Crystal; System; Theory; Remark; Equilibrium defect charge state across the full band gap of Si0.5Ge0.5 [e]
Ge vacancy with added 4 H near the interface of pseudomorphic Si0.5Ge0.5 on Si(001); 3.5 angstroms inside the Si0.5Ge0.5 from interface 1; HSE06 hybrid DFT; "one site in one model; shallow levels aren't counted"; 0.00
SiO2 on biaxially strained Si0.5Ge0.5(001) (in-plane lattice constant of Si); Si dangling bond (backed by two Si and one Ge, a model of the Pb1 centre) with added F near the interface, 1.0 angstroms inside the Si0.5Ge0.5 from interface 1; r2SCAN meta-GGA; "one site in one model; shallow levels aren't counted; a lower structure may be missing"; 0.00
Si dangling bond (backed by one Ge, one O and one Si) with added OH near the interface of HfO2/SiO2 on Si0.5Ge0.5(001) strained to Si; d = 0.4 Å from interface 4 into Si0.5Ge0.5, lower Si0.5Ge0.5(001)/SiO2 interface; HSE06 hybrid DFT; "one site in one model; shallow levels aren't counted; a lower structure may be missing"; 0.00